Computed values

| formula | space group | system | functional | lowest optical phonon at the zone centre (negative if imaginary) [cm⁻¹] |
|---|---|---|---|---|
| Zr2PtCo3Si4 | P-4m2 | - | DFT (PBEsol) | 94.37 |
| K2LiP | Cmcm | - | DFT (PBEsol) | 75.41 |
| LuZrN2 | P4/mmm | - | AM05 | 177.9 |
| C3H5AuClN | P21/m | under 1 GPa pressure | rVV10 | 35.12 |
| Fe2CrMn | Fm-3m | - | MACE-MPA-0 (machine-learned potential) | 165.0 |
| MgCu3S3Te | P3m1 | - | PET-OMat-S (machine-learned potential) | 17.17 |
| Nb6CuP2 | P-62m | - | PET-MAD-S 1.6 (machine-learned potential) | -57.95 |
| ordered In0.8Ga0.2P | I-4 | - | DFT (PBEsol) | 76.02 |